Simulation summary

Calculations on a pair made of a C atom occupying a N lattice site and a C atom occupying a N lattice site in h-BN (at the measured lattice, charge -1, spin 1/2, about C2v symmetry, nucleus: B with 2 N at 1.45 to 1.46 Å and 1 C at 1.48 Å, 1.48 Å from the atom with the most spin, mean of 2 alike) with DD-PBE0 on HSE06 geometries yield an isotropic ¹¹B hyperfine coupling a of -10.6 MHz, an axial ¹¹B hyperfine coupling b (A∥ = a + 2b) of -1.91 MHz, a quadrupole coupling eQVzz/h of ¹¹B of 4.07 MHz and a net spin on the atom (in its Voronoi cell) of 0.040 electrons.
Calculations on SiH$_{2}$I$_{2}$(ads) on freestanding ML-WS$_{2}$ (undissociated, 0.72 molecules/nm²) with r2SCAN+rVV10 yield a net Bader charge on the adsorbate of 0.03 e and a vacuum level shift on adsorption of -0.08 eV.